First-principles data

Crystal & Symmetry & System & Theory & Remark & Lattice constant a [Å] & Lattice constant b [Å] & Lattice constant c [Å] & Change in volume per atom [%] \\
\hline
VBr2I & Cmcm, orthorhombic & substitutional S impurity at the Br site (S_Br), substituted fraction x = 1/16 & r²SCAN+D3(BJ) & doubtful: the cells may be in different spin or electronic states, so their differences needn't come from the stated change & 11.29 & 6.918 & 6.257 & -0.572 \\